Within ωB97M-V//ωB97X-D3(BJ), cleavage of the GeH2–F bond in gas-phase GeH2F (remark: not checked against measurements) is found to have a bond dissociation energy at 0 K of 4.15 eV.